a single Ag adatom at a densely packed step edge of Al(100) was studied in transition-state theory on r2SCAN+rVV10 (remark: this method missed its lab check on barriers; the prefactor is assumed, and may be tenfold off), where its exchange-mediated step-descent rate per path, 25 °C equals 2.5 s⁻¹, its exchange-mediated step-descent rate per path, 100 °C equals 660 s⁻¹, its exchange-mediated step-descent rate per path, 250 °C equals 380000 s⁻¹ and its exchange-mediated step-descent rate per path, 400 °C equals 1.3e+07 s⁻¹.

Within HSE06, Nb_{Al} in corundum (aluminium oxide) (charge 0, spin 1, about C3 symmetry, nucleus: Nb with 6 O at 2.04 to 2.13 Å, part of the defect and with the most spin) (remark: transition-metal guests' couplings missed their lab check; much of the isotropic part may be the PAW potential's error; the PAW potential put a test molecule's isotropic part far off; the orbital term is left out, and may be large) is found to have a smallest-magnitude principal value of the ⁹³Nb hyperfine tensor of -218 MHz, a ⁹³Nb principal hyperfine coupling constant of intermediate magnitude of -218 MHz, a ⁹³Nb HFC principal value (largest in magnitude) of -336 MHz and a core-polarization contribution to the ⁹³Nb isotropic hyperfine coupling constant of -45.1 MHz.

Within HSE06, Sr on Hf's site next to interstitial Li in monoclinic HfO2 [P21/c] (net spin 1 μB at charge 0 and 0 μB at charge -1, in a metastable form at charge -1) (remark: one charge is never the lowest (negative U); the host also self-traps holes; from an extrapolated curve; such barriers missed their lab check, and real ones can be far lower) is found to have a ΔE_b for hole capture, q = -1 (classical, from potential energy curves along the configuration coordinate) of 0.03 eV and a Marcus hole-capture barrier, q = -1 of 0.04 eV.

the cathodic half-reaction [Cu(C3H6NO2)(H2O)4]⁺ + e⁻ → [Cu(C3H6NO2)(H2O)] + 3 H2O in aqueous medium (ligand, in any protonation state: β-alaninate) was studied in r2SCAN-D4/SMD//B3LYP-D4 with 12 explicit outer waters (remark: the method's mean absolute error on like measurements is 0.30 V), where its standard electrode potential vs SHE equals -0.18 V.

The band of the torsion of CH3 bonded to N (mixed with the skeletal bend at Hf bonded to five N; rock of CH3 bonded to N; one mode per cell) at the reacting site after the step N-H* + Hf(NMe2)4 → N-Hf(NMe2)3* + HNMe2 on AlN(10-10) fully covered with Al–NH2 and N–H groups (one adsorbate per top-layer Al or N) (0.9 nm² cell) was studied in rev-vdW-DF2 (remark: not checked against measurements; the product may have lower forms; less sure, as it couples to atoms that were held), where its integrated IR absorption intensity per cell, polarised along the surface normal equals 2.5 km/mol.

Within LAK on r2SCAN geometries, a Ga atom (neighbours O at 1.82, 1.85, 1.88 and 1.88 Å; nearest metal Ga at 3.06 Å; 2.41 Å from the defect) at interstitial H (charge +1; as a hydroxyl; nearest metals Ga at 2.4 Å, Ga at 2.6 Å, In at 2.7 Å, Ga at 2.8 Å and Ga at 3.0 Å) in amorphous In-Ga-Zn oxide (In:Ga:Zn = 2:3:1) (remark: such values missed their lab check; a learned potential made the glass) is found to have a ⁷¹Ga quadrupole coupling C_Q (eQV_zz/h) of -14.6 MHz and an electric field gradient asymmetry parameter of 0.59.

The reaction Si-C + CH3OH → Si-OCH3 + H-C of one molecule with one Si-C bond in a-SiC:H with 42 at.% H (modeled as Si40C44H60) (at one 1.89 Å bond picked as typical, with the attacked Si bonded to 4 C, and the leaving C to 2 H and 2 Si at angles of 105°, 107° and 115° to the bond) was studied in PBE0-D3(BJ) on r2SCAN+rVV10 geometries (remark: barely checked against measurements; the glass is a bond-switching model; probably about 0.2 eV too low, to judge by coupled cluster on molecules; the highest of 2 saddles; a higher saddle may lie on the way), where its transition state energy E_TS (referenced to the free gas and pristine glass) equals 3.37 eV and its barrier height from the molecule's lowest-energy configuration adjacent to the bond equals 3.28 eV.

A C atom (in C5O5W; bonded to O and W, and to 3 Ru of the surface) of the adsorbed product of the step W(CO)6 → W(CO)5* + CO* on clean Ru(0001) surface (coverage 0.99 per nm²) was studied in r2SCAN on r2SCAN+rVV10 geometries (remark: the product may have lower forms), where its Bader effective charge of carbon in the ground state equals 0.45 e, its net Bader charge of the core-ionized carbon atom, core-hole charge included equals -0.23 e and its ΔN_Bader of the adsorbate (core-hole state minus ground state, overestimates charge transfer) equals 1.09.